Simulation summary

At the SCAN level, ordered W0.5Mo0.5N in P3m1 (ordering with P3m1 symmetry, 6% of pairs unlike) (remark: doubtful: it includes the strain energy of another functional's geometry) shows an E − E(P3m1 order, 12% unlike pairs) of 3.317 meV per atom. According to rigid-ion Morse (force field), ordered Mg0.375Zn0.625O in P3m1 (ordering with P3m1 symmetry, 38% of pairs unlike) has an E − E(P3m1 order, 12% unlike pairs) of -0.247 meV per atom.